Simulation summary

amorphous HfO2 film on amorphous InGa3Zn2O8, Hf atom (bonded to 6 O at 2.04 to 2.24 Å; 3.4 Å from the defect's centre; at the interface) at an O vacancy with added N (charge +3; spin moment 2 μB; 0.1 Å into the amorphous HfO2 from the interface) in a stack; PBEsol ΔSCF on HSE06 geometries (remark: atoms' shifts narrowly missed their lab check; one small model of the interface; the mean of any spin-split line; includes a wider rearrangement of the stack; atoms move off their sites; the frozen core made Hf's shifts 21% too large in test molecules); Hf 4f core-level shift with respect to the mean binding energy in the interior of a-HfO2 without the defect: 0.25 eV
amorphous HfO2 film on amorphous InGaZn4O7, Hf atom (bonded to 7 O at 1.96 to 2.43 Å; 1.9 Å from the defect's centre; 4.8 Å into the amorphous HfO2 from the interface) at an O vacancy (charge +2; 3.7 Å into the amorphous HfO2 from the interface) in a stack; PBEsol ΔSCF on HSE06 geometries (remark: atoms' shifts narrowly missed their lab check; one small model of the interface; includes a wider rearrangement of the stack; atoms move off their sites; the defect has rebonded away from its first site; the frozen core made Hf's shifts 21% too large in test molecules); Hf 4f core-level shift with respect to the mean binding energy in the interior of a-HfO2 without the defect: 0.50 eV; Hf 4f binding energy shift due to initial-state effects, relative to the line averaged over the interior of the amorphous HfO2 before the defect is introduced: 0.54 eV; core-hole screening part of the hafnium 4f XPS peak shift from the mean position inside the defect-free amorphous HfO2 layer: -0.04 eV
corundum (alumina), aluminum-site hafnium complexed with aluminum-site zirconium, charge -2, atom: Hf with 6 O at 2.08 to 2.24 Å and 1 Zr at 2.52 Å, part of the defect; PBEsol ΔSCF on r2SCAN geometries (remark: such values missed their lab check, which had only other elements; the frozen core may make Hf's shifts 10 to 20% too large); Hf 4f core-level shift with respect to Hf_Al in the +1 charge state: -5.15 eV
HfO2 with an interfacial layer of SiO2 on Si0.5Ge0.5(001) strained to match silicon, Hf atom (bonded to 7 O at 2.07 to 2.30 Å; 4.0 Å into the amorphous HfO2 from the SiO2/HfO2 interface nearest the channel's upper face) in a stack; r2SCAN ΔSCF on HSE06 geometries (remark: atoms' shifts narrowly missed their lab check; one small model of the interface; the alloy is an ordered stand-in; a final state kept from drawing electrons into an empty level; the frozen core made Hf's shifts 21% too large in test molecules); core-level shift (CLS) of Hf 4f from its mean binding energy at interior sites of the amorphous HfO2: 0.07 eV